Crystal  Symmetry  Method  Result
Ti4CN3  R-3m  r²SCAN with the coupling to phonons  Sommerfeld coefficient γ in r2SCAN, with any correction for spin-orbit coupling 10.51 mJ/(mol K²)
YTi2O5  Pmn21  Boltzmann equation in the hybrid HSE06  share of the lattice thermal conductivity that is tunnelling between modes at 300 K by the Boltzmann equation in HSE06 7.85 %; mean width of the phonons, as a share of their frequency, in HSE06 at 300 K 2.0 %